Within HSE06 on r²SCAN geometries, a Ga atom (bonded to 5 O; to 4 O without the defect; 3.28 Å from the defect) at an O vacancy (charge +2; the missing O was bonded to 2 Ga and 1 Zn; nearest metals Ga at 1.8 Å, Zn at 2.0 Å, Ga at 2.1 Å, Ga at 3.3 Å and Ga at 3.7 Å) in low-density non-crystalline InGaZnO4 (mass density 5.53 g/cm³) (remark: such values missed their lab check; a learned potential made the glass) is found to have a quadrupole coupling C_Q of ⁷¹Ga of -17.5 MHz.